Computed values

Formula	Case	Method	Remark	Frozen-atom removal energy (to take neutral OH far away with every atom frozen) [eV]
α-cristobalite SiO2(101) with 4.9 single silanols per nm²	recoil ejection of OH from the surface, kick along the outward normal to the group OH as a whole, which has 1 O-Si bond to the surface and whose O lies 0.18 Å below the highest atom, 1.63 nm² cell at 0 K	PBEsol on r2SCAN geometries	not checked against measurements	6.46